Calculated properties

interstitial N at the Σ5 (310)[001] symmetric tilt grain boundary in bcc Mo, 0.31 nm² of boundary per N atom, tensile test along the boundary normal at T = 0 K, in-plane lattice constants held fixed, 52-site bicrystal, shortest in-plane dimension 5.2 Å, boundary separation 13 Å / RPBE (remark: not checked against measurements) / last normal stress before it first gives way 16.8 GPa
(11-22)[1-100] symmetric tilt boundary in hexagonal close-packed Ru, tensile test perpendicular to the GB plane at 0 K with fixed in-plane lattice parameters, 44-site bicrystal 4.7 Å wide at its narrowest, GBs 13 Å apart, E_cut = 450 eV / r2SCAN (remark: not checked against measurements) / last normal stress before it first gives way 37.5 GPa